Calculated properties

| Formula | Space group | System | Theory | Remark | Defect formation energy [eV] |
|---|---|---|---|---|---|
| In3Ga4AsSb6 | P1 | neutral Sb vacancy (site 2 of 6), 28-atom cell, from the pure elements | TPSS | doubtful: it includes the strain energy of another functional's geometry | 1.85 |
| Cu₉Zn₂Ge | P4/mmm, no. 123 | neutral Cu vacancy (site 3 of 4), relative to the pure elements, supercell of 48 atoms | r2SCAN+D3(BJ)-ATM | - | 1.18 |
| Sn₈GeSi₇ | P-4, no. 81 | neutral Sn vacancy (site 4 of 4), relative to the pure elements, supercell of 32 atoms | SCAN | doubtful: it includes the strain energy of another functional's geometry | 1.85 |
| Ti₁₀FeSb₅ | C2, no. 5 | neutral Sb vacancy (next to 2 Fe and 8 Ti), relative to the pure elements, supercell of 32 atoms | MACE-MPA-0 (machine-learned potential) | - | 2.88 |
| Zn₃In₂Ge₃N₈ | Cmm2, no. 35 | neutral interstitial Ge, relative to the pure elements, supercell of 32 atoms | r²SCAN | - | 3.97 |
| Ba₇Ca | Fm-3m, no. 225 | neutral Ba vacancy (next to 10 Ba and 2 Ca), 32-atom simulation cell, Ba-rich chemical potentials | vdW-DF2 | doubtful: it includes the strain energy of another functional's geometry | 0.94 |
| Hf₃Cu₂Zn₉ | C2/m, no. 12 | neutral interstitial O atom, relative to the pure elements, supercell of 28 atoms | BEEF-vdW | doubtful: it includes the strain energy of another functional's geometry | -2.77 |
| Nb₂Ru₃Ni₃Al₄ | P1, no. 1 | neutral Al vacancy (next to 5 Al, 1 Nb, 4 Ni and 4 Ru), relative to the pure elements, supercell of 36 atoms | GGA-PBEsol | doubtful: it relaxed to a cell whose proportions differ from the given one's by over 8% | 2.86 |
| GeSi₃ | Pmm2, no. 25 | neutral Si vacancy (next to 2 Ge and 2 Si), 32-atom simulation cell, Ge-rich chemical potentials | SCAN+rVV10 | doubtful: it includes the strain energy of another functional's geometry | 3.57 |
| Zr₃TiN₄ | I4/mmm, no. 139 | neutral N vacancy (next to 1 Ti and 5 Zr), relative to the pure elements, supercell of 32 atoms | MACE-MPA-0 (machine-learned potential) | - | 2.97 |
| Mg2In3GaO8 | R-3m | neutral Ga-on-In antisite, 56-atom cell, from the pure elements | SG4 | - | -0.86 |
| InGa6P7 | Imm2 | neutral P interstitial, 28-atom cell, from the pure elements | r2SCAN+D3(BJ)-ATM | - | 3.59 |
| Mg₂PtPd₃ | Cmmm, no. 65 | neutral interstitial B atom, relative to the pure elements, supercell of 36 atoms | HSE | doubtful: it includes the strain energy of another functional's geometry | 0.59 |
| Sr₂AgCuAs₂ | P-6m2, no. 187 | neutral antisite Ag on the Cu sublattice, relative to the pure elements, supercell of 24 atoms | MACE-MPA-0+D3(BJ) (machine-learned potential) | - | -0.17 |
| SnGe₂Si₁₃ | Cm, no. 8 | neutral Si vacancy (site 6 of 9), relative to the pure elements, supercell of 32 atoms | GGA-PBEsol | doubtful: the cell, or its vacuum, may be too small for this result | 1.86 |
| Ru₄Ir₄Co | I4/mmm, no. 139 | neutral Ir vacancy, relative to the pure elements, supercell of 27 atoms | GGA-PBEsol | - | 2.92 |
| Nb₆RuAu | Pm-3, no. 200 | neutral Nb vacancy, relative to the pure elements, supercell of 32 atoms | r²SCAN | - | 3.04 |
| Al₂BAs₃ | I-4m2, no. 119 | neutral Al vacancy, relative to the pure elements, supercell of 30 atoms | LAK | doubtful: it includes the strain energy of another functional's geometry | 3.00 |
| Hf2ZrS4Te2 | P3m1 | neutral Hf-on-Zr antisite, 36-atom cell, from the pure elements | SOGGA | doubtful: it includes the strain energy of another functional's geometry | 0.09 |
| ZrCuAl₂ | C2/m, no. 12 | neutral Zr vacancy (20-fold site), relative to the pure elements, supercell of 36 atoms | r²SCAN | - | 3.30 |
| MgIn₂ | I4/mmm, no. 139 | neutral In vacancy, 27-atom simulation cell, Mg-rich chemical potentials | PET-OMat-S (machine-learned potential) | - | 0.36 |
| TiP₂S₆ | R3, no. 146 | neutral interstitial Li atom, relative to the pure elements, supercell of 36 atoms | MACE-MPA-0 (machine-learned potential) | doubtful: it includes the strain energy of another functional's geometry | -2.51 |
| Ti2Al | P-62m | neutral Ti vacancy (next to 6 Al and 6 Ti), 36-atom cell, Al-rich | r2SCAN+D3(BJ) | - | 2.84 |
| Sn5Ge8C | Cm | neutral Ge vacancy (site 7 of 8), 42-atom cell, from the pure elements | GGA-PBEsol | - | 1.24 |